DFT results

CuCd₄O₅ (C2/m) was studied in r2SCAN+U, where its density ρ equals 7.93 g/cm3 and its energy relative to the most stable decomposition products equals 52 meV atom⁻¹.
WMoRe4C4 (P-6m2) was studied in DFT-r2SCAN, where its density ρ equals 16.10 g/cm3, its energy relative to the most stable decomposition products equals 16 meV atom⁻¹, its atomisation energy per atom equals 7.52 eV per atom and its DOS at the Fermi level equals 0.25 per eV per atom.
MgNiFeSnSe4 (Pm) was studied in r2SCAN+rVV10, where its density ρ equals 5.46 g/cm3, its energy relative to the most stable decomposition products equals 74 meV atom⁻¹, its atomisation energy per atom equals 3.84 eV per atom and its DOS at the Fermi level equals 0.24 per eV per atom.
Within r2SCAN+rVV10, ordered AlTe₀.₅S₂.₅ (Pmc2₁) is found to have a density ρ of 3.12 g/cm3, an energy relative to the most stable decomposition products of 162 meV atom⁻¹ and an atomisation energy per atom of 3.80 eV per atom.
Within r2SCAN+U, cobalt arsenate (Co₃(AsO₄)₂) (Cmce) is found to have a density ρ of 5.32 g/cm3 and an energy relative to the most stable decomposition products of -21 meV atom⁻¹. Measurements on Co3(AsO4)2 (P21/c) find a density of 5.2 g/cm³ (single crystal, X-ray density, X-ray diffraction).
DyNiPtO₄ (P2₁/c) was studied in r2SCAN+U, where its density ρ equals 9.96 g/cm3, its energy relative to the most stable decomposition products equals 107 meV atom⁻¹ and its DOS at the Fermi level equals 0.29 per eV per atom.
In₂Sn₂S₅ (Pmmn) was studied in r2SCAN+rVV10, where its density ρ equals 4.76 g/cm3, its energy relative to the most stable decomposition products equals 70 meV atom⁻¹ and its atomisation energy per atom equals 3.66 eV per atom.
YSnVS₅ (C2/m) was studied in r2SCAN+rVV10, where its density ρ equals 3.86 g/cm3, its energy relative to the most stable decomposition products equals 84 meV atom⁻¹ and its atomisation energy per atom equals 4.78 eV per atom.